r2SCAN predicts that an O atom (bonded to 2 In and 2 Zn at 1.92 to 2.61 Å) in In-Ga-Zn oxide (amorphous, 5:1:3 metal atomic ratio) (defect-free, melt-quenched sample 3) (remark: such values missed their lab check; a learned potential made the glass) has a quadrupole coupling C_Q of ¹⁷O of 1.96 MHz and a field-gradient asymmetry η of 0.50.
HSE06 predicts that a Ni-on-Ca substitution in CaF2 (space group Fm-3m) (remark: this charge state isn't settled) has a distance from the Ni atom to its nearest neighbour, F (charge +3) of 1.77 Å, a displacement of the Ni atom from the lattice site (charge +3) of 0.10 Å, a distance from the Ni atom to its nearest neighbour, F (charge +2) of 1.78 Å, a displacement of the Ni atom from the lattice site (charge +2) of 0.00 Å, a distance from the Ni atom to its nearest neighbour, F (charge +1) of 2.10 Å and a displacement of the Ni atom from the lattice site (charge +1) of 0.00 Å.
LDA gives ZrO2 in the tetragonal P42/nmc structure with Al replacing 6.25% of the cations, charge-balanced by vacancies on 1.56% of the O sites (in-plane cell vectors of the polar phase's (111) plane scaled by -3% biaxial strain, own orientation of lowest energy, one special quasi-random Zr30Al2O63 cell) (remark: the same calculation in r2SCAN+rVV10 missed its lab check) an energy relative to the antipolar Pbca film of -55.2 meV per formula unit.
ωB97M-V/C-PCM//B3LYP-D4 gives aqueous-phase Ge–H bond breaking by the OH⁻ ion in GeH(GeH3)2-H (a molecular model of germanium) (no further explicit waters, etchant at 1 mol/L, direct path with no adduct) (remark: this method missed its lab check; rough, as its top isn't a saddle; with so few waters the separated reactants lie too high, so the etchant seems too reactive; ωB97M-V's barriers for Ge and SiGe are far above those from measured etch rates) a Gibbs energy barrier at 25 °C (largest rise from the reactants or any minimum reached first) of 46.6 kJ/mol and a log10 of the Eyring rate per bond in s⁻¹ (25 °C, 1 mol/L of etchant) of 4.6.
RPBE predicts that a Cu substitutional in Ni (space group Fm-3m) has a local moment on the solute of 0.0 μB and a change in the total moment from the defect of -1.0 μB.
HSE06 gives a gallium–oxygen divacancy in beta-Ga2O3 (space group C2/m) (charge 0, spin 1/2, on the Ga site with 4 O at a mean 1.84 Å and the O site with 3 Ga at a mean 1.91 Å, about Cs symmetry, nucleus: Ga with 6 O at 1.96 to 2.03 Å, part of the defect, 3.67 Å from the atom with the most spin) (remark: the isotropic part lacks core polarization) an isotropic ⁶⁹Ga hyperfine coupling a of -2.14 MHz and an axial ⁶⁹Ga hyperfine coupling b (A∥ = a + 2b) of 0.39 MHz.
r²SCAN+rVV10 predicts that the etch step *Zr + *OH + HF(g) + HF(g) → *Zr-F + HF(g) + H2O(g) (HF turning OH into H2O, with a second HF as the proton's relay) on hydroxylated m-ZrO2 (-111) surface, bridging OH density 4.5 nm⁻² (1.33 nm^2 surface supercell) (remark: not checked against measurements; no saddle was found; the barrier from the intact adsorbed state is unknown) has an activation barrier (from the start of the path) of 0.00 eV and an overall barrier (largest rise from any state to a later one, desorption included) of 1.99 eV.
r²SCAN+rVV10 gives the reaction Ru(dmbd)(CO)3 → Ru(dmbd)(CO)3* (between the inhibitors; Ru(dmbd)(CO)3 = tricarbonyl(2,3-dimethylbutadiene)ruthenium) at a full inhibitor layer of acetylacetone (enol) (bound by Hacac → C5H7O2* + ½ H2; 2.5 per nm²), less one molecule per cell, on bare Ru(0001) (1.57 nm² cell) (remark: not checked against measurements; other bonds change too) a reaction energy (from the separated reactants to the adsorbed products) of -3.43 eV.
r2SCAN gives the P21/c monoclinic phase of ZrO2 with Ca dopants at 3.12% of cation sites and charge-neutralizing O vacancies at 1.56% of sites (in-plane cell vectors of the polar phase's (001) plane scaled by -3% biaxial strain, own orientation of lowest energy, one special quasi-random Zr31CaO63 cell) (remark: not checked against measurements) a shortest edge of the pseudocubic cell of 4.924 Å, a middle edge of the pseudocubic cell of 5.129 Å and a longest edge of the pseudocubic cell of 5.457 Å.
r2SCAN gives F at an interstitial site in CuAl2 (space group I4/mcm) (energetically preferred site, F with 2 neighboring Al) a vibrational energy ħω of F in the fixed host (lowest of three modes) of 22 meV, a vibrational energy ħω of F in the fixed host (middle of three modes) of 26 meV and a vibrational energy ħω of F in the fixed host (highest of three modes) of 71 meV.
RPBE//rev-vdW-DF2 predicts that cyclo[CH(SiCl)CHCHCHCH](ads) → C5H5(ads) + SiCl(ads) over Si-terminated Mo3Si (110) (remark: not checked against measurements) has a reaction energy (each species adsorbed separately) of -0.23 eV.
LAK on r²SCAN+rVV10 geometries gives V-doped 2H-WS2 (P63/mmc) with 2% of W sites substituted (3.7×10²⁰ cm⁻³) (bulk layered material, ordered neutral dopants, lattice constants fixed at pristine r2SCAN+rVV10 values, SOC neglected) (remark: not checked against measurements) a Fermi level below the valence band edge (undoped host with as many holes in jellium) of 0.277 eV.
harmonic transition-state theory on RPBE//rev-vdW-DF2 predicts that CH3NC(CH3)NCH* → CH3NC(CH3)NC* + H* on Al/Rh-terminated RhAl(110) has a log10 of the forward rate constant in s⁻¹ (200 °C) of 6.6, a log10 of the forward rate constant in s⁻¹ (300 °C) of 7.8, a log10 of the forward rate constant in s⁻¹ (400 °C) of 8.6 and a log10 of the backward rate constant in s⁻¹ (300 °C, per site at unit coverages) of 4.0.
non-spin-polarized r²SCAN+rVV10//rev-vdW-DF2 in VASP gives bond scission in CHCHCCC* to give CHCHC* and C2* on the NiSi(111) facet (remark: the same calculation in rev-vdW-DF2 missed its lab check; these minima needn't be the lowest) a forward barrier from the local minimum just before the transition state of 0.848 eV and a reverse barrier from the local minimum just after the transition state of 1.311 eV.
r2SCAN gives an O atom (neighbours Ga at 1.84 Å (which has 4 O), Ga at 1.87 Å (5 O), Zn at 1.92 Å (4 O)) in In-Ga-Zn oxide (amorphous, 1:3:6 metal atomic ratio) (defect-free, melt-quenched sample 4) (remark: not checked against measurements; a learned potential made the glass) an initial-state O 1s binding-energy shift (relative to its element's mean in the defect-free film) of 0.10 eV.
r²SCAN+rVV10 predicts that tetragonal (P42/nmc) HfO2 with Y on 12.5% of the cation sites, Ce on 6.25% of the cation sites and compensating vacancies on 3.12% of the O sites (stress-free, one quasi-random Hf26Y4Ce2O62 cell) (remark: the tetragonal cell is distorted, and is tetragonal only on average) has an effective coordination number of Y of 7.3, a mean bond length of Y of 2.307 Å, an effective coordination number of Hf of 6.6, a mean bond length of Hf of 2.135 Å, an effective coordination number of Ce of 7.7 and a mean bond length of Ce of 2.319 Å.
HISS gives O interstitial in amorphous In-Ga-Zn-O (In:Ga:Zn = 2:3:1) (at a site where it rests at charge 0 as a peroxide ion, with O bonded to Ga at 2.11 Å, In at 2.20 Å, In at 2.54 Å, and O bonded to Ga at 2.16 Å, In at 2.17 Å, In at 2.48 Å, Fermi level at the conduction band minimum, against ½O2) (remark: a learned potential made the glass; not checked against measurements, and a related check on crystals missed; one site in one model; includes a lasting rearrangement of the glass) a formation energy (charge -2) of -2.67 eV.
r²SCAN+rVV10 predicts that MoF6/a-Al2O3 (7.2 F nm⁻²) (undissociated, 0.90 molecules/nm²) (remark: not checked against measurements; one small patch, and a learned potential made the glass; the surface is metastable, as it has a lower form; at best metastable, as a reacted form is lower in r2SCAN+rVV10) has an adsorption energy (negative if bound) of -0.77 eV.
LDA predicts that rutile TiO2 with 2 Y for Ti and 2 Cl for O in 8 formula units (lowest arrangement found, stress-free, space group Imma, the ideal rutile cell's axes a ≤ b, single domain at 0 K and fixed strain) (remark: the same calculation in r2SCAN+rVV10 missed its lab check; undoped rutile TiO2 comes out much too soft) has a permittivity between fields of ±1 MV/cm (along b) of 54.3, a polarization induced by 1 MV/cm (along b) of 4.72 μC/cm² and an energy density stored at 1 MV/cm (along b) of 2.34 J/cm³.
PBEsol predicts that anatase-type TiO2 with Ti-site co-doping by 1 Y and 1 Sb per 8 formula units (most stable of the configurations tested, unstressed, P1 space group, axes in the ideal anatase setting with a ≤ b) (remark: the same calculation in r2SCAN+rVV10 missed its lab check; functionals disagree on whether it's polar; the cell is polar, so this may be a frozen ferroelectric's response) has a soft-mode frequency along a of 61 cm-1, a soft-mode frequency along b of 131 cm-1, a soft-mode frequency along c of 271 cm-1, a soft-mode share of the ionic permittivity along a of 0.11, a soft-mode share of the ionic permittivity along b of 0.37 and a soft-mode share of the ionic permittivity along c of 0.13.
RPBE gives P at an interstitial site in MoSi2 (space group I4/mmm) (remark: not checked against measurements; may not be converged with the cell's size) a formation energy relative to that of P's most stable site (extreme Mo-rich limit, where a native defect costs no energy) of 6.57 eV, a formation energy relative to that of P's most stable site (extreme Si-rich limit, where a native defect costs no energy) of 3.90 eV and a formation energy relative to that of P's most stable site (chemical potentials midway between their two extremes) of 5.24 eV.
LAK on r²SCAN geometries predicts that an O atom (bonded to 2 In and 2 Zn; 2.84 Å from the defect) at interstitial H (charge -1; as H on metal; nearest metals Zn at 1.7 Å, In at 1.9 Å, Zn at 2.5 Å, Zn at 3.2 Å and In at 3.3 Å) in amorphous In-Zn-O with In:Zn = 1:1 (remark: such values missed their lab check; a learned potential made the glass; usually not the lowest form at this charge) has a quadrupole coupling C_Q of ¹⁷O of -1.01 MHz.
r²SCAN-D4//PBE0-D3(BJ) predicts that the gas-phase reaction MoOCl3 → MoOCl2 + Cl has a reaction enthalpy at 298 K of 348.3 kJ/mol.
ωB97M(2)//PBE0-D3(BJ) predicts that the gas-phase reaction MoO(NMe2)4 → MoO(NMe2)3 + NMe2 (remark: not checked against measurements) has a bond dissociation enthalpy at 298 K of 163.5 kJ/mol.